{"formula": "Cr2InTi", "sg": "Fm-3m", "xc": "DFT-r2SCAN", "magnetic moment [μB per atom]": 0.25}
{"formula": "BY7", "sg": "Pmmn", "xc": "DFT-r2SCAN", "remark": "the magnetic order is undecided", "magnetic moment [μB per atom]": 0.50}
{"formula": "K4HgP2", "sg": "R-3m", "xc": "r²SCAN+rVV10", "magnetic moment [μB per atom]": 0.00}
{"formula": "SrC2", "sg": "Pa-3", "xc": "r²SCAN+rVV10", "magnetic moment [μB per atom]": 0.00}
{"formula": "CTi2Zr", "sg": "P-3m1", "xc": "DFT-r2SCAN", "magnetic moment [μB per atom]": 0.00}
{"formula": "NSTa", "sg": "Pmmn", "xc": "DFT-r2SCAN", "magnetic moment [μB per atom]": 0.00}
{"formula": "N4Sc3Ti", "sg": "Cmmm", "xc": "DFT-r2SCAN", "magnetic moment [μB per atom]": 0.00}
{"formula": "MnFe5", "sg": "F-43m", "xc": "DFT-r2SCAN", "magnetic moment [μB per atom]": 2.56}
{"formula": "FeGeMg", "sg": "P4/nmm", "xc": "DFT-PBEsol", "magnetic moment [μB per atom]": 0.00}
{"formula": "Zr3TiN4", "sg": "R-3m", "xc": "DFT-r2SCAN", "magnetic moment [μB per atom]": 0.00}
{"formula": "Ga2MnSi3", "sg": "Cmmm", "xc": "DFT-r2SCAN", "magnetic moment [μB per atom]": 0.02}
{"formula": "Al6O35Sm6Sr9Tc4", "sg": "Immm", "xc": "DFT-r2SCAN", "remark": "4f moments left out", "magnetic moment [μB per atom]": 0.00}